DFT results

* aluminum oxide in C2/m, monoclinic: r2SCAN optical permittivity ε_opt 2.66, lattice contribution to the static dielectric constant 4.86, optical refractive index 1.63, linear birefringence 0.039, normal-incidence reflectance below the band gap 0.057, electronic dipole polarizability 4.66 Å³ per formula unit [experimental value: Al2O3 (corundum, R-3c): size of the birefringence 0.008 (ruby and sapphire varieties); Al2O3 (phase not stated): electronic permittivity 3.13; Al2O3 (sapphire, R-3c): refractive index 1.768 (single crystal, at 587.6 nm)]
* dithorium oxide phosphate in Cmce, orthorhombic: r2SCAN optical permittivity ε_opt 2.90, lattice contribution to the static dielectric constant 6.28, optical refractive index 1.70, linear birefringence 0.079, normal-incidence reflectance below the band gap 0.068, electronic dipole polarizability 20.0 Å³ per formula unit
* PrBi2O4Br in P4/mmm, tetragonal: HSE06 optical permittivity ε_opt 5.20, optical refractive index 2.28, linear birefringence 0.187, normal-incidence reflectance below the band gap 0.152, electronic dipole polarizability 20.5 Å³ per formula unit
* Er2CuB4O10 in P2_1/c, monoclinic: r2SCAN and HSE06 optical permittivity ε_opt 3.46, lattice contribution to the static dielectric constant 6.43, optical refractive index 1.86, linear birefringence 0.053, normal-incidence reflectance below the band gap 0.090, electronic dipole polarizability 16.3 Å³ per formula unit